Computed values

When a Cd3SeTe2(100) slab (No. 119) (t_film = 9.0 Å) is calculated with GGA-PBEsol, the VBM depth below vacuum is 5.34 eV.

We ran AM05 on Ti2ZrPb3O9 (No. 6) and found that its theoretical maximum bandgap in the neighbourhood of the Fermi energy is 2.001 eV and its theoretical HOMO-LUMO gap is 2.001 eV.

When TiHfSiGe (No. 1) is calculated with GGA-PBEsol, the electronic DOS in a window of about ±0.4 eV centered on the Fermi energy is 0.398 states/eV per atom.

When CdZnS2 (P3m1) is calculated with GGA-PBEsol, the mean atomic volume is 21.9 Å³/atom.

When ZnSeO3 (No. 62) is calculated with r²SCAN (remark: doubtful: it includes the strain energy of another functional's geometry), the formation enthalpy is -1.18 eV/atom. As measured, ZnSeO3 (phase not stated) has a formation enthalpy of -155.9 kcal/mol (298 K).

When a sheet of GeSb2Te4 (R3m) (1 layer) is calculated with DFT-LDA, the formation enthalpy is -0.05 eV/atom.

We ran SevenNet-0 (machine-learned potential) on a neutral Ag vacancy in AgAu2 (No. 71) (27-atom supercell, Ag-rich conditions) and found that its formation enthalpy is 0.51 eV.

When ordered Ge0.25Si0.75C (No. 156) is calculated with SevenNet-0 (machine-learned potential), the formation enthalpy is 0.11 eV/atom.

When a neutral Si vacancy (6-fold site) in Ge2SiN4 (No. 160) (28-atom host supercell) is calculated with HSEsol, the theoretical maximum bandgap in the neighbourhood of the Fermi energy is 0.801 eV, the theoretical HOMO-LUMO gap is 0.000 eV, the total magnetization of the cell is 4 μ_B and the largest single-site spin moment (m_max) is 0.487 μ_B.

When TaNbP2 (Cm) is calculated with GGA-PBE, the Hill-averaged shear modulus GH is 112.4 GPa, the VRH Young's modulus is 283.3 GPa, the Hill-averaged Poisson ratio is 0.260, the longitudinal sound speed in the polycrystalline material is 6.300 km s⁻¹, the polycrystalline shear wave velocity is 3.586 km s⁻¹ and the elastic Debye temperature θD is 471.4 K.

When a PdCo(10-10) slab (No. 166) (t_film = 4.6 Å) is calculated with GGA-PBE, the electronic DOS in a window of about ±0.2 eV centered on the Fermi energy is 1.294 states/eV per atom, the spin polarization near the Fermi level is -76.12 % and the largest single-site spin moment (m_max) is 2.017 μ_B.

When Ga replacing Zn (4-fold site) in TiZn2O4 (No. 91) (1 in every 8 substituted) is calculated with GGA-PBE, the substitutional energy is 0.20 eV.

We ran GGA-PBE on BeZnO2 (I-42d) and found that its theoretical Eg^dir is 2.653 eV.

We ran GGA-PBE on the (101) surface of CsMn2P2 (I4/mmm) (7.4 Å film) and found that its surface energy γ is 0.75 J/m2.

When a chalcopyrite InCuSe2(110) slab (No. 122) (t_film = 8.2 Å) is calculated with GGA-PBE, the electron affinity (EA) is 4.31 eV. In the lab, InCuSe2 (chalcopyrite, I-42d) shows an electron affinity of 4.58 eV (300 K).

We ran GGA-PBEsol on Cr replacing Mn in MnMg3O4 (No. 221) (1 in every 4 substituted) and found that its total magnetization of the cell is 1.042 μ_B and its largest single-site spin moment (m_max) is 4.248 μ_B.